First-principles data

orthorhombic MgPb2As2 (Cmc21, no. 36); r2SCAN+rVV10; nearest neighbours (Mg–As): 2.61 Å; nearest neighbours (Pb–As): 2.87 Å
triclinic C14H16N2O6Zn (P-1, no. 2); r2SCAN+rVV10; electron density of states mass: 2.1 m_e; effective density of conduction states at 300 K: 7.8e+19 per cm³; distance to the next conduction band: 0.07 eV; hole mass: 34 m_e; hole density of states mass: 13 m_e; effective density of valence states at 300 K: 1.2e+21 per cm³